Crystal & Symmetry & System & Functional & Remark & Result \\
\hline
Ti3Mo3Al2C4 & No. 156 & pressurized to 2.5 GPa & PET-OMat-S (machine-learned potential) & - & volume 12.4 A^3/atom \\
ordered Hf0.5Ti0.5Si & No. 25 & - & r2SCAN & doubtful: it includes the strain energy of another functional's geometry & heat of formation -0.49 eV per atom \\
InAlP2 & P-4m2 & -2% uniaxial strain along [001] & MACE-MPA-0 (machine-learned potential) & - & volume 23.4 A^3/atom \\
NbTi5C2N2 & No. 5 & (001) in-plane biaxial strain of -2% & PBEsol & - & density of states N(E) averaged over approximately EF ± 0.2 eV 0.588 states/eV per atom; E_strained − E_unstrained 13.88 meV atom⁻¹; direction-averaged in-plane stress σip (positive for tension) -9.810 GPa \\